Relaxed structures from a DFT study of the reaction Si2Cl6 → SiCl3* + SiCl3* (dissociative adsorption; SiCl3 = trichlorosilyl) on bare GaAs(110)

They can include metastable forms and reference structures, such as a clean host or a free molecule. Learned potentials proposed many of the starting structures, and made any amorphous part.

A slab (As30Cl6Ga30Si2), relaxed in r2SCAN+rVV10 with the first 24 atoms held:
68
Lattice="11.9803 0 0 0 11.2952 0 0 0 25" pbc="T T F"
As 1.997 1.584 6
As 5.99 1.583 6.001
As 9.984 1.584 6
As 1.997 7.231 6
As 5.99 7.231 6
As 9.984 7.231 6
Ga 0 0.397 6.671
Ga 3.993 0.396 6.671
Ga 7.987 0.396 6.671
Ga 0 6.044 6.671
Ga 3.993 6.044 6.671
Ga 7.987 6.044 6.671
Ga 1.996 2.787 8.159
Ga 5.99 2.787 8.159
Ga 9.984 2.787 8.159
As 0 4.211 8.239
As 3.993 4.21 8.239
As 7.987 4.21 8.239
Ga 1.997 8.434 8.158
Ga 5.99 8.434 8.159
Ga 9.984 8.434 8.158
As 0 9.858 8.238
As 3.993 9.858 8.238
As 7.987 9.858 8.238
Ga -0.001 0.004 10.231
Ga 3.981 0.022 10.216
Ga 8.003 0.007 10.223
As 5.993 1.431 10.226
As 9.987 1.446 10.234
As 1.992 1.458 10.244
Ga 11.962 5.636 10.236
As 1.999 7.04 10.214
As 5.995 7.06 10.199
As 9.974 7.065 10.236
Ga 4.012 5.623 10.264
Ga 7.984 5.617 10.256
As 11.976 4.178 12.224
Ga 5.993 8.438 12.219
Ga 2.007 8.492 12.182
As 7.997 9.849 12.188
As 11.963 9.848 12.211
As 4.003 9.867 12.187
Ga 2.045 2.796 12.343
Ga 5.973 2.762 12.31
Ga 9.956 2.769 12.331
As 7.964 4.209 12.267
As 4.02 4.257 12.291
Ga 9.974 8.404 12.313
Ga 0.016 0.353 13.826
Ga 3.973 0.351 13.809
Ga 7.992 0.361 13.777
Ga 11.779 5.945 13.826
Ga 7.895 6.003 13.91
As 2.033 6.952 14.177
Ga 4.294 5.705 14.258
As 5.984 1.513 14.443
As 6.019 7.42 14.385
As 9.982 1.545 14.474
As 1.998 1.577 14.468
As 9.91 7.23 14.521
Si 1.798 8.343 16.028
Cl 0.214 9.679 15.967
Cl 7.08 4.431 16.212
Cl 3.48 9.484 16.291
Si 4.987 4.769 16.391
Cl 4.222 3.093 17.288
Cl 1.45 7.227 17.688
Cl 4.886 6.254 17.813
